Simulation summary

CeO4Sr2 in Pbam was studied in r2SCAN+rVV10, where its mean surface energy of the equilibrium shape equals 1.10 J/m², its share of the equilibrium shape on its main form of face equals 31 %, its flatness of the equilibrium shape equals 1.005, its elongation of the equilibrium shape equals 1.17, its sphericity of the equilibrium shape equals 0.93 and its formation energy of a 5 nm particle equals -3.245 eV per atom.
BiSnSe2I in Pnma was studied in r2SCAN+rVV10, where its net magnetic moment equals 0.00 μB per atom.
Within r²SCAN, Ca3MoO6 in P2_1/c is found to have a formation energy of -2.93 eV per atom.
The (010) surface of Cu2Ti in Cmcm was studied in r²SCAN, where its surface energy equals 1.82 J/m².